{"compound": "ZnGe4Te5", "space_group": "No. 156", "method": "DD-RSH-CAM with spin-orbit coupling", "calculated DD-RSH-CAM direct–fundamental gap difference Eg,dir − Eg [eV]": 0.14}
{"compound": "YCuSn", "space_group": "No. 186", "method": "r²SCAN", "bulk modulus K [GPa]": 84}
{"compound": "Sr4SnBr10", "space_group": "P4/n", "system": "temperature: 300", "method": "Boltzmann equation in PET-MAD, on a structure that the potential relaxed and DFT didn't", "average phonon linewidth-to-frequency ratio at 300 K from the Boltzmann transport equation with a machine-learned interatomic potential [%]": 16.00}
{"compound": "Ca7YPd8", "space_group": "No. 221", "method": "r²SCAN", "volume per atom [Å³/atom]": 21.5}